Computed values

Within r2SCAN on HSE06 geometries, Al on Ti's site next to a vacancy of O in rutile TiO2 (P42/mnm) (charge +2, spin 1/2, about C1 symmetry, nucleus: Ti with 6 O at 1.80 to 2.20 Å, 2.2 Å from the atom with the most spin) (remark: in a test radical the isotropic part was over 25% off the all-electron value) is found to have an A$_{iso}$(⁴⁷Ti) of 3.07 MHz and a dipolar hyperfine constant T for ⁴⁷Ti (A∥ = a$_{iso}$ + 2T) of 0.22 MHz.